Calculated properties

formula & case & functional & remark & thermochemical threshold energy at 0 K [eV] \\
\hline
gas-phase dissociative electron attachment e⁻ + Zn(CH2Ph)Cl → Zn(CH2Ph) + Cl⁻ & - & B2GP-PLYP-D3(BJ)//ωB97X-D3(BJ) & not checked against measurements & 0.99 \\
gas-phase ion-pair formation e⁻ + nPrNH2 → CH3CH2CHNH2⁺ + H⁻ + e⁻ & parent molecule: propylamine & ωB97M-V//ωB97X-D3(BJ) & not checked against measurements & 8.58 \\
electron-impact ion-pair formation from gas-phase HfF2(OH)2 yielding HfF2(OH)⁺ and OH⁻ & - & r2SCAN-D4//ωB97X-D3(BJ) & not checked against measurements & 11.45 \\
gas-phase ion-pair formation e⁻ + BCl2(NMe3) → BCl(NMe3)⁺ + Cl⁻ + e⁻ & - & PBE0-D3(BJ)//ωB97X-D3(BJ) & not checked against measurements & 6.87 \\
the gas-phase ion-pair formation e⁻ + BrF2 → BrF⁺ + F⁻ + e⁻ & - & PBE0-D3(BJ)//ωB97X-D3(BJ) & not checked against measurements & 9.78 \\
dissociative electron ionisation of an isolated CF3CHO molecule into CF3⁺, neutral HCO and 2 outgoing electrons & parent molecule: trifluoroacetaldehyde & B2GP-PLYP-D3(BJ)//ωB97X-D3(BJ) & this method's mean absolute error is over its lab check's limit & 12.46 \\
the gas-phase dissociative electron attachment e⁻ + ReO2Cl2 → ReO2Cl + Cl⁻ & - & ωB97M-V//ωB97X-D3(BJ) & not checked against measurements & -0.44 \\
gas-phase ion-pair formation e⁻ + BCl(OMe) → B(OMe)⁺ + Cl⁻ + e⁻ & - & PBE0-D3(BJ)//ωB97X-D3(BJ) & not checked against measurements & 8.71 \\
gas-phase dissociative ionization e⁻ + SiPhF3 → SiPhF2 + F⁺ + 2 e⁻ & - & ωB97M-V//ωB97X-D3(BJ) & not checked against measurements & 24.45 \\
the gas-phase ion-pair formation e⁻ + InH3(OMe2) → InH3⁻ + Me2O⁺ + e⁻ & - & CCSD(T)//ωB97X-D3(BJ) & not checked against measurements & 9.98 \\
gas-phase negative ion formation via e⁻ + CI3 → CI2 + I⁻ & - & r2SCAN-D4//ωB97X-D3(BJ) & not checked against measurements & -1.05 \\
Rh(CO)⁺ formation from gas-phase RhBr(CO) (e⁻ + RhBr(CO) → Rh(CO)⁺ + Br + 2e⁻) & - & PBE0-D3(BJ)//ωB97X-D3(BJ) & not checked against measurements & 10.69 \\
gas-phase negative ion formation via e⁻ + MoCl2Br → MoClBr + Cl⁻ & - & B2GP-PLYP-D3(BJ)//ωB97X-D3(BJ) & not checked against measurements & 0.48 \\
dissociative electron attachment to gas-phase Se(OH)2 producing Se(OH)⁻ and OH & - & ωB97M-V//ωB97X-D3(BJ) & not checked against measurements & 1.13 \\
the gas-phase dissociative electron attachment e⁻ + CHF2Br → CHFBr + F⁻ & - & CCSD(T)//ωB97X-D3(BJ) & not checked against measurements & 1.67 \\
dissociative electron ionisation of an isolated Ni(PF3)4 molecule into Ni(PF3)3⁺, neutral PF3 and 2 outgoing electrons & - & ωB97M-V//ωB97X-D3(BJ) & not checked against measurements; the double hybrid and the other functionals disagree & 9.22 \\
gas-phase dissociative ionization e⁻ + EtCHO → CH2CHO⁺ (rearranged) + CH3 + 2 e⁻ & parent molecule: propanal & CCSD(T)//ωB97X-D3(BJ) & - & 12.61 \\
the gas-phase ion-pair formation e⁻ + SeH(NCO) → SeH⁺ + NCO⁻ + e⁻ & - & CCSD(T)//ωB97X-D3(BJ) & not checked against measurements & 8.65 \\
gas-phase ion-pair dissociation e⁻ + WBr5 → WBr4⁺ + Br⁻ + e⁻ & - & PBE0-D3(BJ)//ωB97X-D3(BJ) & not checked against measurements & 6.61 \\
gas-phase dissociative ionization e⁻ + TaCl5(NCMe) → TaCl5⁺ + MeCN + 2 e⁻ & NCMe: acetonitrile & PBE0-D3(BJ)//ωB97X-D3(BJ) & not checked against measurements & 10.98 \\
CHF2⁺ formation from gas-phase CHF2Cl (e⁻ + CHF2Cl → CHF2⁺ + Cl + 2e⁻) & - & B2GP-PLYP-D3(BJ)//ωB97X-D3(BJ) & this method's mean absolute error is over its lab check's limit & 12.24 \\
gas-phase dissociative ionization e⁻ + BEt → B⁺ + C2H5 + 2 e⁻ & - & CCSD(T)//ωB97X-D3(BJ) & not checked against measurements & 11.93 \\
the gas-phase dissociative ionization e⁻ + AsMe3 → AsMe2⁺ + CH3 + 2 e⁻ & - & CCSD(T)//ωB97X-D3(BJ) & not checked against measurements & 10.60 \\
dissociative (e,2e) ionization of gas-phase IrF2(OH) to OH⁺ and neutral IrF2 & - & r2SCAN-D4//ωB97X-D3(BJ) & not checked against measurements & 16.07 \\